Computed values

Compound; Symmetry; System; Theory; Remark; Result
trigonal ZrHfSnS6; P3m1, #156; -; r²SCAN+rVV10; -; mean atomic volume 22.7 Å3/atom
wolframite InTaO4; P2/c, #13; -; LDA; -; calculated band gap Eg 3.55 eV
orthorhombic AuGe4; Ccce, #68; biaxially strained by +2.4% in the (010) plane, cell otherwise fixed; optB88-vdW; -; D(E) averaged from about 0.2 eV below to about 0.2 eV above EF 0.429 states/eV per atom
tetragonal UFe4Si4; I4/m, #87; +1.2% (001) biaxial strain; HSE06; not the ground state; "D(E) averaged from about 0.2 eV below to about 0.2 eV above EF 0.226 states/eV per atom; spin polarization P close to the Fermi level -16.18 %; highest spin magnetic moment among all atomic sites 2.037 μB"
tetragonal Ni5AlSe2; I4/mmm, #139; -; HSE06+D3(BJ); -; calculated band gap Eg 0.00 eV
orthorhombic C2N2Se3; Pnma, #62; at 3 GPa; r²SCAN+D3(BJ); -; calculated minimum vertical band gap 2.072 eV
monoclinic LuBi3Mo4N12; C2, #5; -; HSE06; -; calculated band gap Eg 1.75 eV
Fe7Ni; Cmmm; +3.6% biaxial strain in the (001) plane, other dimensions held; PBEsol; doubtful; energy relative to the unstrained structure 36.83 meV per atom
tetragonal SrSb4O6Br2; I4/mmm, #139; -1.5% (001) biaxial strain; HSE06+D3; -; perpendicular strain ε⊥ along the (001) normal 2.570 %
cubic MgPd2Ag; F-43m, #216; -; EAM (force field); -; minimum optical phonon frequency ω_min at the Γ point (imaginary modes negative) 126.8 cm⁻¹
C6H3I2NTe3; P-1; -; r2SCAN; doubtful: it includes the strain energy of another functional's geometry; enthalpy of formation 0.27 eV per atom
rhombohedral CsLaSTe; R3m, #160; -2.4% (0001) biaxial strain; CHGNet 0.3.0 (machine-learned potential); -; "energy relative to the unstrained structure 3.806 meV per atom; mean in-plane stress σ∥ (positive = tensile) -0.710 GPa"
monoclinic CoVRhSe4; Cm, #8; -; PET-OMat-S (machine-learned potential); -; "Voigt–Reuss–Hill shear modulus 39.88 GPa; isotropic Young's modulus in the Voigt–Reuss–Hill (VRH) scheme 102.7 GPa; Poisson's ratio (Hill) 0.287; vL (polycrystal) 4.314 km s⁻¹; shear sound speed (polycrystalline) 2.356 km s⁻¹; elastic Debye temperature θD 301.6 K"
ZrSi3CGe3; P3m1; -; GFN1-xTB (tight binding); -; "second-order elastic constant C33 172.0 GPa; second-order elastic constant C44 15.24 GPa; Poisson's ratio (Hill) 0.351; vL (polycrystal) 5.601 km s⁻¹; shear sound speed (polycrystalline) 2.680 km s⁻¹; elastic Debye temperature θD 325.8 K"
monoclinic C4H5ClN2O4; P2_1/c, #14; -; revPBE0; -; calculated minimum vertical band gap 5.499 eV
Sr2RuMnO6; P4/mbm; -; CHGNet 0.3.0 (machine-learned potential); -; "maximum phonon frequency at Γ (simulation cell) 600.3 cm⁻¹; total-energy difference E − E(ordered I4/m) -0.936 meV per atom"